Computed values

Formula  Case  Theory  Remark  Result
amorphous SiO$_2$ surface with an OH density of 4.1 nm⁻²  reaction [C2F3O2]* + MoO2Cl2 → Cl* + [C2F3O2]MoO2Cl at a full inhibitor layer of CF3COOH (bound by CF3COOH + OH* → C2O2F3* + H2O; 3.4 per nm²), less one molecule per cell,, 1.45 nm² cell  r2SCAN+rVV10  an unconfirmed saddle; one patch of a glass that a learned potential made; the slab has a lower form  Bader charge of the reacting Si atom at the transition state 3.26 e; Bader charge of the reacting O atom at the transition state -1.31 e; Bader charge of the reacting Mo atom at the transition state 2.54 e; Bader charge of the reacting Cl atom at the transition state -0.70 e
β-Si3N4(0001) with 6.0 F and 6.0 NH per nm²  ligand transfer F* + HCl → Cl* + HF, which hands Cl to a top Si atom (originally bonded to 3 N and 1 F), 1.50 nm² cell  r2SCAN+rVV10  -  Bader charge of the reacting Si atom at the transition state 3.13 e; Bader charge of the reacting F atom at the transition state -0.79 e; Bader charge of the reacting H atom at the transition state 0.65 e; Bader charge of the reacting Cl atom at the transition state -0.66 e